Computed values

- Ca3Ga2Ge4O14 in C2: r²SCAN atomic volume 12.3 Å³ per atom
- SrY2O in R-3m: r²SCAN crystallographic density Dx 4.45 g/cm^3, decomposition energy (negative if stable) 274 meV/atom, E_coh 4.56 eV per atom, density of states at the Fermi energy 0.26 per eV per atom
- Cd(NO3)(OH)·H2O in Pbca, (010) surface: HSE06, as a correction to r2SCAN+rVV10 IP (HSE06) 8.58 eV, E_vac − EC (HSE06) 3.29 eV
- kesterite SnBeCu₂S₄: HSE06 calculated Eg^dir 1.77 eV, calculated Eg (with SOC) 1.77 eV